- 1T-PtSe₂, 2D sheet, 2 layers: rev-vdW-DF2 calculated smallest direct gap 0.797 eV
- GeSi₂N₄ (Pm), substitutional aluminum impurity at the silicon site (site 1 of 4), 1 in 12: PBE+D3(BJ) calculated widest gap near the Fermi level 3.706 eV, calculated gap between filled and empty levels 0.000 eV
- Cu(110), 3.8 Å film: LDA (VWN) calculated band gap 0.0 eV [experimental value: bulk Cu (Fm-3m): band gap = 0 eV (a metal, no gap)]
- Sb₄S₃Te₃, 2D sheet: GGA-PBEsol (remark: doubtful) ionization potential 5.8 eV
- LiGaSiO4 (C2/m), neutral Li vacancy, 28-atom cell: r²SCAN mean outward shift of the defect site's first shell of neighbours 0.055 Å, largest shift of a host atom 0.076 Å
- TaWMo2Si8 (Pmmm), neutral O interstitial, 24-atom cell, from the pure elements: r²SCAN+rVV10 (remark: doubtful: it includes the strain energy of another functional's geometry) formation energy 0.4 eV
- Zn₂Mn₃O₈ (P6₃mc), substitutional aluminum impurity at the zinc site (4-fold site), 1 in 4: GGA-PBE net spin moment of the cell 17 μB, largest spin moment on one atom 2.639 μB
- FePt2Ni5 (P4/mmm), Pd substituting for Ni (next to 8 Ni and 4 Pt), 5% Pd: WC density of states within about 0.4 eV of the Fermi level 1.244 states/eV per atom, spin polarisation near the Fermi level -38.00 %, net spin moment of the cell 26.24 μB, largest spin moment on one atom 2.920 μB